Simulation summary

| formula | symmetry | functional | result |
|---|---|---|---|
| tetragonal SnO (001)/tetragonal Cu2ZnSnS4 (100) heterojunction | - | r2SCAN+rVV10 with HSE06 band edges | valence band offset Ev(SnO) − Ev(Cu2ZnSnS4) 0.418 eV; conduction band offset Ec(SnO) − Ec(Cu2ZnSnS4) -0.669 eV |
| cubic PaAs (100)/tetragonal Ga2AsP (001) [zincblende (100)] junction | - | r2SCAN+rVV10 | shortest nearest-neighbor distance across the interface 2.75 Å; interface dipole potential step ΔV -0.941 eV |
| orthorhombic LaCrO3 (100)/cubic Si (110) heterojunction, lattice match 2 | - | r2SCAN+rVV10 with HSE06 band edges | valence band offset Ev(LaCrO3) − Ev(Si) -2.35 eV; conduction band offset Ec(LaCrO3) − Ec(Si) 0.944 eV |
| orthorhombic Ba1 Sc2 Te4 | No. 62 | r2SCAN | calculated band gap 0.74 eV |
| Ni4GaGe | Pmc21 | r2SCAN+rVV10 | calculated band gap 0.00 eV |
| cubic Rb2O (111)/hexagonal BaNiO3 (10-10) junction | - | r2SCAN+rVV10 | W_sep 0.698 J m-2; shortest nearest-neighbor distance across the interface 2.49 Å; interface dipole potential step ΔV -1.13 eV |
| F-43m BN(110) on Fm-3m Na2S(110), fit 2 | - | r2SCAN+rVV10 | W_sep 0.499 J m-2; shortest nearest-neighbor distance across the interface 2.00 Å; interface dipole potential step ΔV 1.73 eV |
| Fdd2 PtF4(010) on P4/nmm PbClF(001), fit 2 | - | r2SCAN+rVV10 | W_sep 0.494 J m-2; shortest nearest-neighbor distance across the interface 2.30 Å; interface dipole potential step ΔV 2.66 eV |